Within r2SCAN+rVV10, La(OH)3·5H2O in P1 is found to have a mass per unit volume of 2.47 g cm⁻³, a formation energy with respect to competing phases of 49 meV/atom and a cohesive energy per atom of 3.96 eV atom⁻¹.
Pb2Th3O8 in I4/mmm was studied in HSE06, where its theoretical direct gap Eg^dir equals 3.65 eV.